Computed values

Al-Nb compound Al3Nb in I4/mmm, Nb_Al defect, Al on 4d in the ideal crystal, tetragonal D0_22 polymorph by r2SCAN + defect scattering theory (remark: not checked against measurements; only the initial slope, as a whole at.% may add far less; may not be converged with the cell's size) => Δρ0,avg/c in the dilute limit 93.4 μΩ cm per at.%, a-axis residual resistivity per atomic percent in the dilute limit 89.2 μΩ cm per at.%, residual resistivity increase per at.% of defects along [001], dilute limit 102 μΩ cm per at.%
gas-phase ligand exchange Ru(C2H5)Cp(CO)2 + SiH2Cl2 → RuCpCl(CO)2 + SiH2ClCH2CH3 by PBE0-D3(BJ)//ωB97X-D3(BJ) (remark: not checked against measurements; part of the path wasn't followed, so the barrier may be higher) => H(TS) − H(separated reactants) at 298 K on the singlet (S = 0) surface 126.4 kJ mol⁻¹
cyclo[CH(SiH3)CHCHCHCH] adsorbed on Si-terminated TiSi(210) (axes b < c < a) by rev-vdW-DF2 => longest intra-adsorbate C-C bond length 1.48 Å
monoclinic HfO2 in P21/c, N_O-N_O, charge +2, spin 1, on the O site with 3 Hf at a mean 2.08 Å and the O site with 3 Hf at a mean 2.08 Å, about C1 symmetry, nucleus: Hf with 6 O at 2.03 to 2.27 Å and 1 N at 2.33 Å, 3.11 Å from the atom with the most spin, mean of 2 alike by DD-PBE0 on HSE06 geometries => Voronoi spin population of the atom 0.038 electrons
a-In-Zn-O (cation ratio In:Zn = 1:3), Zn atom (bonded to 4 O; 2.47 Å from the defect) at interstitial H (charge -1; as H on metal; nearest metals Zn at 1.7 Å, Zn at 1.7 Å, Zn at 2.5 Å, Zn at 2.7 Å and Zn at 2.8 Å) by LAK on r2SCAN geometries (remark: such values missed their lab check; a learned potential made the glass; usually not the lowest form at this charge) => ⁶⁷Zn quadrupolar coupling constant C_Q -26.0 MHz
cleavage of the Ge–Cl bond in Ge(OH)3-Cl by aqueous H3PO4, 3 extra explicit H2O, [etchant] = 1 M, associative pathway by ωB97M-V/SMD//B3LYP-D4 (remark: this method missed its lab check) => activation free energy at 25 °C (largest rise from the reactants or any earlier minimum) 26.9 kJ mol⁻¹, log10 of the per-bond transition state theory rate in s⁻¹ at 25 °C in 1 M etchant 8.1, log k2 (Eyring, per bond, k2 in M⁻¹ s⁻¹, 25 °C, infinite dilution) 8.1
cyclo[C(CH2CH3)(SiI3)CHCHCHCH]* on Ni-terminated δ-Ni2Si(100) (b < a < c setting) by detailed balance with unit sticking on r2SCAN+rVV10//rev-vdW-DF2 (remark: the same calculation in rev-vdW-DF2 missed its lab check on binding energies) => log10 of the desorption rate constant in s⁻¹ at 200 °C -4.2, log10 of the desorption rate constant in s⁻¹ at 300 °C 0.0, log10 of the desorption rate constant in s⁻¹ at 400 °C 2.9
Al(CH3)Br_ads → Al(CH3)_ads + Br_ads on aluminum-terminated Al3Ti(110) by rev-vdW-DF2 => TS Al···Br distance (bond cleavage) 3.22 Å, TS imaginary mode frequency with a frozen slab (absolute value) 39 1/cm, transition-state net Bader charge of the adsorbate -0.73 e, ΔE_ZPE‡ for the forward reaction -0.01 eV
S impurity at the coincidence-matched Ir(111)/Ta(110) (bcc) heterointerface, lowest-energy site, 1 solute per 0.77 nm², 6:5 coincidence of surface cells, 19.5° rotation, Ta strained 0.8% and -1.3% by r2SCAN (remark: an idealized interface, with no sites tried inside the Ta) => smallest S-Ta spacing around the S solute 2.22 Å, smallest S-Ir spacing around the S solute 3.01 Å, Q_Bader(S solute) -1.45 e, sulfur solute atomic volume from Voronoi analysis 13.3 Å³
CHNH_ads → HCN_ads + H_ads on aluminum-terminated RuAl(100) by harmonic transition-state theory on r2SCAN+rVV10//rev-vdW-DF2 (remark: the same calculation in rev-vdW-DF2 missed its lab check on barriers; a much lower path may exist) => log10 k_fwd (s⁻¹) at 200 °C -4.0, log10 k_fwd (s⁻¹) at 300 °C -1.0, log10 k_fwd (s⁻¹) at 400 °C 1.1, log10 kb (s⁻¹ per site, unit coverages) at 300 °C 1.4
NO adlayer on the Si-terminated CoSi2(111) surface, A = 1.12 nm² by optB88-vdW//rev-vdW-DF2 (remark: not checked against measurements; the surface itself rearranges; lies above a mixture of thinner and denser layers in rev-vdW-DF2) => average chemisorption or physisorption energy per adsorbate at 3.6 per nm², negative if bound -1.95 eV, average chemisorption or physisorption energy per adsorbate at 5.4 per nm², negative if bound -1.96 eV
Ru in P63/mmc, Br interstitial migration, highest-D direction, (001) in-plane by PBEsol + harmonic transition-state theory on rescaled r2SCAN geometries and vibrations (remark: not checked against measurements; the small cell strains the interstitial, raising its energy; the small cell strains the saddle, raising its energy; most of the impurity would be trapped at vacancies, so a measured diffusivity would be lower) => log₁₀[D(100 °C)/(m² s⁻¹)] -14.6, log₁₀[D(400 °C)/(m² s⁻¹)] -11.0, log₁₀[D(800 °C)/(m² s⁻¹)] -9.3, activation energy for diffusion from the Arrhenius slope at 400 °C 0.60 eV, log₁₀[D₀/(m² s⁻¹)] at 400 °C -6.5
surface-hydroxylated α-Al2O3(0001) with bridge-bonded OH at an areal density of 15.3 nm⁻², band of the C-H stretch of CH bonded to two C (the higher in wavenumber of 2 such; one mode per cell) at the reacting site after the step O-H* + Hf(MeCp)2Me(OMe) → O-Hf(MeCp)2(OMe)* + CH4, simulation cell of 1.4 nm² by PBEsol (remark: not checked against measurements; the product may have lower forms; rough, from few k-points) => total in-plane IR intensity per cell (both components added) 2.8 km/mol
Ga2Se3 (monolayer, structure type α-In2Se3), at -2% biaxial strain, uniform polarization reversal at fixed lattice, starting with the fourfold metal below and sixfold above, s is the path length over all atoms by r2SCAN+rVV10 (remark: not checked against measurements) => energy relative to the start at s = 0.32 Å 6.2 meV per 5-atom cell, energy relative to the start at s = 0.63 Å 21.7 meV per 5-atom cell, energy relative to the start at s = 0.95 Å 42.5 meV per 5-atom cell, energy relative to the start at s = 1.23 Å 58.3 meV per 5-atom cell, energy relative to the start at s = 1.51 Å 67.9 meV per 5-atom cell, energy relative to the start at s = 1.9 Å 70.5 meV per 5-atom cell
an O vacancy in amorphous In-Ga-Zn oxide (In:Ga:Zn = 4:1:1), 174-atom sample no. 7, Fermi level at the conduction band minimum, against ½O2 by HSE06 (remark: a learned potential made the glass; not checked against measurements; corrected for the glass's own relaxation) => E_form (q = 0, most stable site) 2.44 eV
gaseous MoCl4(PMe3)2 by ωB97M-V//PBE0-D3(BJ) => energy of the broken-symmetry singlet relative to the triplet 39.9 kJ mol⁻¹
tantalum ruthenium telluride (TaRuTe4) in Pmn21, structure optimized with r2SCAN, axes chosen so that c > b > a by PBEsol (remark: without dispersion, so weakly bound layers or chains may lie too far apart) => ballistic conductance per unit area across the (111) plane 0.226 ×10¹⁵ S/m²
H-terminated Si(100)-(2×1), one H per surface dimer atom, reaction Si-H* + Ge2H6 → Si-GeH2(GeH3)* + H2, 1.18 nm² slab cell, gas phase at 10 Pa by transition-state theory on HSE06-D3(BJ)//r2SCAN+rVV10 (remark: r2SCAN+rVV10 missed its lab check on sticking probabilities; with estimated vibrations) => log10 of the rate constant from the adsorbed state in s⁻¹ at 250 °C -9.5
polar Pca2₁ phase of HfO2 with 6.25 cat.% Sn, (001)-oriented film at +2% biaxial strain, single Hf30Sn2O64 special quasirandom structure by PBEsol (remark: not checked against measurements) => tr(ε^S)/3 (static, relative) 24.8, static relative permittivity εr along the film normal at constant strain 25.3, tr(ε∞)/3 5.12, εaa(0) at fixed strain, a being the long axis 20.6, ε22(0), electronic plus ionic, at fixed strain 28.5, εc at fixed strain (static, polar axis) 25.3
O vacancy with one extra N atom near the interface between (001)-oriented bixbyite In2O3 and an amorphous Al2O3 overlayer, 1.2 angstroms inside the Al2O3 (amorphous) from interface 1 by HISS (remark: one site in one model; a lower structure may be missing; not checked against measurements) => dissociation energy for release of a free N atom, defect charge q = +2 in both initial and final states 1.06 eV, Eb(N) (isolated-atom reference, EF = EV of bixbyite In2O3, positive if bound) 2.91 eV, BE w.r.t. free N atom (positive = bound, midgap EF in bixbyite In2O3) 1.14 eV, energy gain on capture of a neutral N atom from vacuum (Fermi level at the CBM of In2O3 in the bixbyite structure, positive if exothermic) 3.48 eV
6H-CaAlSi, r2SCAN-relaxed structure by LAK + Boltzmann transport with a constant mean free path (remark: not checked against measurements) => orbital MR (B ⊥ I, Bλ = 100 T nm, three-axis average) 1.6 %, orbital MR (B ⊥ I, Bλ = 1000 T nm, three-axis average) 62 %, orbital Δρ∥/ρ0 averaged over three axes at Bℓ = 100 T·nm 0.37 %, orbital Δρ∥/ρ0 averaged over three axes at Bℓ = 1000 T·nm 8.2 %
P21/c ZrO2 with 12.5% of the cations replaced by Lu and 12.5% by Nb, fully relaxed Zr24Lu4Nb4O64 supercell, one special quasi-random structure by PBEsol => tr(ε^S)/3 (static, relative) 21.8, lowest principal low-frequency permittivity at constant strain, electronic plus ionic 17.5, ε2^S (static, ε1^S ≤ ε2^S ≤ ε3^S, principal values) 22.8, largest principal static relative permittivity ε^S 25.2
surface reaction MoO2I2* + Si* ⟶ MoO2I* + SiI* on the Mo(110) slab by harmonic transition-state theory on rev-vdW-DF2 (remark: this method missed its lab check on barriers) => log10 of the forward rate coefficient in s⁻¹ per surface site at 200 °C, for unit coverages of the reactants -2.4, log10 of the forward rate coefficient in s⁻¹ per surface site at 300 °C, for unit coverages of the reactants 0.3, log10 of the forward rate coefficient in s⁻¹ per surface site at 400 °C, for unit coverages of the reactants 2.2
Si vacancy near the interface of SiO2 on the (0001) and (000-1) faces of 4H-SiC, 3.2 Å into the 4H-SiC from its (0001) silicon-face interface with SiO2 (interface 1) by HISS (remark: one site in one model; the defect moves or rebonds away from this site; the same calculation in HSE06 missed its lab check) => thermodynamic transition level ε(+2/+1) relative to the 4H-SiC valence band maximum 1.32 eV, thermodynamic transition level ε(+1/-1) relative to the 4H-SiC valence band maximum 2.01 eV